First-principles data

Task: estimate the transition-state theory on optB88-vdW//r2SCAN+rVV10 result for the reaction MoF6 → MoF5* + F* (opening one of the surface's Si-N bonds) on β-Si3N4(0001) slab with coverages of 6.0 nm⁻² for Si-H and 6.0 nm⁻² for NH (surface cell area 1.50 nm², p = 10 Pa) (remark: r2SCAN+rVV10 missed its lab check on sticking probabilities; includes a rearrangement of the surface; the adsorbed molecule has a nearly broken bond; the path was followed in a higher electronic state; the product can fall back, so it assumes a further step that takes 1 s; with estimated vibrations).
Answer: log₁₀ of the net reaction rate per surface site (s⁻¹) at 150 °C, side reactions ignored -21.3, log₁₀ of the net reaction rate per surface site (s⁻¹) at 250 °C, side reactions ignored -15.7, log₁₀ of the net reaction rate per surface site (s⁻¹) at 350 °C, side reactions ignored -14.8 and log₁₀ of the net reaction rate per surface site (s⁻¹) at 450 °C, side reactions ignored -14.6

Q: What does transition-state theory on r2SCAN+rVV10 give for the reaction Ru(tmm)(CO)3 → Ru(tmm)(CO)2* + CO (Ru(tmm)(CO)3 = tricarbonyl(trimethylenemethane)ruthenium) at a full inhibitor layer of 3-hexyne (bound by hexyne + H* → C6H11*; 3.1 per nm²) on TiN(111) capped by 1 ML O in the next-layer N positions, with one in three O bearing H (surface cell area 1.62 nm², p = 10 Pa) (remark: not checked against measurements; from a constrained structure, not a true saddle; the final products' energy is unknown; with estimated vibrations)?
A: The log₁₀ of the net reaction rate per surface site (s⁻¹) at 150 °C, side reactions ignored is -64.0, the log₁₀ of the net reaction rate per surface site (s⁻¹) at 250 °C, side reactions ignored is -51.9 and the log₁₀ of the net reaction rate per surface site (s⁻¹) at 350 °C, side reactions ignored is -43.6.

Q: What does transition-state theory on r2SCAN+rVV10 give for the reaction Ir(MeCp)(chd) → C12H14Ir* + H* (by C-H scission; Ir(MeCp)(chd) = (1,3-cyclohexadiene)(methylcyclopentadienyl)iridium) at a full inhibitor layer of aniline (bound by aniline → C6H6N* + ½ H2; 5.4 per nm²), less one molecule per cell, on bare Cu(111) (1.48 nm² cell, gas at 10 Pa) (remark: not checked against measurements; assumes that the H is carried off; with estimated vibrations)?
A: The log₁₀ of the net reaction rate per surface site (s⁻¹) at 150 °C, side reactions ignored is -24.6, the log₁₀ of the net reaction rate per surface site (s⁻¹) at 250 °C, side reactions ignored is -20.1 and the log₁₀ of the net reaction rate per surface site (s⁻¹) at 350 °C, side reactions ignored is -17.0.

Q: What does transition-state theory on r2SCAN+rVV10 give for the reaction [C4H9S]* + Y(MeCp)3 → MeCp* + [C4H9S]Y(MeCp)2 (Y(MeCp)3 = tris(methylcyclopentadienyl)yttrium) at a full inhibitor layer of butanethiol (bound by BuSH + OH* → C4H9S* + H2O; 3.3 per nm²), less one molecule per cell, on a-HfO2 with a surface OH coverage of 6.7 per nm² (surface cell area 1.19 nm², p = 10 Pa) (remark: not checked against measurements; from a constrained structure, not a true saddle; one patch of a glass that a learned potential made; the constraint may raise the top; the products lie above the transition state; the separated products may be too high; with estimated vibrations)?
A: The log₁₀ of the net reaction rate per surface site (s⁻¹) at 150 °C, side reactions ignored is -17.7, the log₁₀ of the net reaction rate per surface site (s⁻¹) at 250 °C, side reactions ignored is -12.6 and the log₁₀ of the net reaction rate per surface site (s⁻¹) at 350 °C, side reactions ignored is -10.8.

Q: What does transition-state theory on ωB97M-V//r2SCAN+rVV10 give for the reaction Ru(tmm)(CO)3 → RuC7H6O3* (in which the surface's O-H bond parts; Ru(tmm)(CO)3 = tricarbonyl(trimethylenemethane)ruthenium) at a full inhibitor layer of aniline (bound by aniline + OH* → C6H6N* + H2O; 3.3 per nm²), less one molecule per cell, on hexagonal-phase La2O3(0001) hydroxylated to 10.0 OH groups/nm² (surface cell area 1.20 nm², p = 10 Pa) (remark: not checked against measurements; other bonds change too; the product can fall back, so it assumes a further step that takes 1 s; the slab has a lower form; the surface has many forms, and lower ones may exist; with estimated vibrations)?
A: The log₁₀ of the net reaction rate per surface site (s⁻¹) at 150 °C, side reactions ignored is -8.6, the log₁₀ of the net reaction rate per surface site (s⁻¹) at 250 °C, side reactions ignored is -9.9 and the log₁₀ of the net reaction rate per surface site (s⁻¹) at 350 °C, side reactions ignored is -10.7.

Task: estimate the transition-state theory on rev-vdW-DF2//r2SCAN+rVV10 result for the reaction MoOCl4* + H2 → MoHOCl3* + HCl on amorphous MoO3 with 4.1 OH per nm² (a model of molybdenum's native oxide), carrying the product of O-H* + MoCl5 → O-MoCl4* + HCl (with that O pulled off the surface) (surface cell area 1.46 nm², p = 10 Pa) (remark: not checked against measurements; an approximate top, which may be no true saddle; one patch of a glass that a learned potential made; the precursor's own reaction is doubtful; with estimated vibrations).
Answer: log₁₀ of the net reaction rate per surface site (s⁻¹) at 150 °C, side reactions ignored -12.8, log₁₀ of the net reaction rate per surface site (s⁻¹) at 250 °C, side reactions ignored -9.6, log₁₀ of the net reaction rate per surface site (s⁻¹) at 350 °C, side reactions ignored -7.4 and log₁₀ of the net reaction rate per surface site (s⁻¹) at 450 °C, side reactions ignored -5.8

Task: estimate the transition-state theory on rev-vdW-DF2//r2SCAN+rVV10 result for the reaction MoO2Br* + H2 → MoHOBr(OH)* on Cu2O(100) surface with 5.6 bridging OH per nm² (a model of copper's native oxide), on which O-H* + MoO2Br2 has given O-MoO2Br* + HBr, carrying that product (surface cell area 1.43 nm², p = 10 Pa) (remark: not checked against measurements; a lower path may exist; the path was followed in a higher electronic state; the product can fall back, so it assumes a further step that takes 1 s; with estimated vibrations).
Answer: log₁₀ of the net reaction rate per surface site (s⁻¹) at 150 °C, side reactions ignored -18.0, log₁₀ of the net reaction rate per surface site (s⁻¹) at 250 °C, side reactions ignored -16.7, log₁₀ of the net reaction rate per surface site (s⁻¹) at 350 °C, side reactions ignored -15.8 and log₁₀ of the net reaction rate per surface site (s⁻¹) at 450 °C, side reactions ignored -15.2

Q: What does transition-state theory on r2SCAN+rVV10 give for the reaction Si-H* + MoO2Cl2 → Si-Cl* + MoHO2Cl on Si(100) (2×1) reconstructed surface with every dimer atom capped by one H (surface cell area 1.18 nm², p = 10 Pa) (remark: this method missed its lab check on sticking probabilities; a lower, reacted state exists)?
A: The log₁₀ of the net reaction rate per surface site (s⁻¹) at 150 °C, side reactions ignored is -8.0, the log₁₀ of the net reaction rate per surface site (s⁻¹) at 250 °C, side reactions ignored is -6.5, the log₁₀ of the net reaction rate per surface site (s⁻¹) at 350 °C, side reactions ignored is -5.6 and the log₁₀ of the net reaction rate per surface site (s⁻¹) at 450 °C, side reactions ignored is -4.8.

Q: What does transition-state theory on r2SCAN+rVV10 give for the reaction [C6H6N]* + Hf(MeCp)2Me2 → Me* + [C6H6N]Hf(MeCp)2Me* (Hf(MeCp)2Me2 = dimethylbis(methylcyclopentadienyl)hafnium) at a full inhibitor layer of aniline (bound by aniline → C6H6N* + ½ H2; 1.9 per nm²), less one molecule per cell, on Ru (0001), bare (surface cell area 1.57 nm², p = 10 Pa) (remark: not checked against measurements; from a constrained structure, not a true saddle; the product can fall back, so it assumes a further step that takes 1 s; the true top may be higher; with estimated vibrations)?
A: The log₁₀ of the net reaction rate per surface site (s⁻¹) at 150 °C, side reactions ignored is -5.7, the log₁₀ of the net reaction rate per surface site (s⁻¹) at 250 °C, side reactions ignored is -4.4 and the log₁₀ of the net reaction rate per surface site (s⁻¹) at 350 °C, side reactions ignored is -3.5.

Task: estimate the transition-state theory on r2SCAN+rVV10 result for the reaction O-[C3H9Si]* + Cu(hfac)2 → O-Cu(hfac)* + [C3H9Si]hfac (Cu(hfac)2 = bis(hexafluoroacetylacetonato)copper) at a full inhibitor layer of (dimethylamino)trimethylsilane (bound by SiMe3(NMe2) + H* → SiC3H9* + C2H7N; 0.7 per nm²) on methylated amorphous SiO2 with 2.8 Si-CH3/nm² and 1.4 OH/nm² (model of SiOCH) (surface cell area 1.45 nm², p = 10 Pa) (remark: not checked against measurements; an unconfirmed saddle; crowded by its periodic images; one patch of a glass that a learned potential made; the slab may have a lower form; with estimated vibrations).
Answer: log₁₀ of the net reaction rate per surface site (s⁻¹) at 150 °C, side reactions ignored -14.7, log₁₀ of the net reaction rate per surface site (s⁻¹) at 250 °C, side reactions ignored -12.4 and log₁₀ of the net reaction rate per surface site (s⁻¹) at 350 °C, side reactions ignored -10.7

Task: estimate the transition-state theory on optB88-vdW//r2SCAN+rVV10 result for the reaction Mo(MeCp)(CO)(NO)* + H2 → Mo(MeCp)(CO)(NO)(H2) (which leaves the surface) on AlN(0001), with NH2 on three in four of the top Al atoms and NH3 on the rest, carrying the product of Mo(MeCp)(CO)2(NO) → Mo(MeCp)(CO)(NO)* + CO (surface cell area 1.00 nm², p = 10 Pa) (remark: not checked against measurements; the polar slab has an unscreened field).
Answer: log₁₀ of the net reaction rate per surface site (s⁻¹) at 150 °C, side reactions ignored -5.9, log₁₀ of the net reaction rate per surface site (s⁻¹) at 250 °C, side reactions ignored -4.0, log₁₀ of the net reaction rate per surface site (s⁻¹) at 350 °C, side reactions ignored -2.8 and log₁₀ of the net reaction rate per surface site (s⁻¹) at 450 °C, side reactions ignored -1.9

Task: estimate the transition-state theory on r2SCAN+rVV10 result for the reaction Ru(tmm)(CO)3 → Ru(tmm)(CO)2* + CO* (Ru(tmm)(CO)3 = tricarbonyl(trimethylenemethane)ruthenium) at a full inhibitor layer of pyridine (bound by pyridine → C5H4N* + ½ H2; 4.2 per nm²) on Pt (111), bare (surface cell area 1.67 nm², p = 10 Pa) (remark: not checked against measurements; an unconfirmed saddle; with estimated vibrations).
Answer: log₁₀ of the net reaction rate per surface site (s⁻¹) at 150 °C, side reactions ignored -18.6, log₁₀ of the net reaction rate per surface site (s⁻¹) at 250 °C, side reactions ignored -15.4 and log₁₀ of the net reaction rate per surface site (s⁻¹) at 350 °C, side reactions ignored -13.3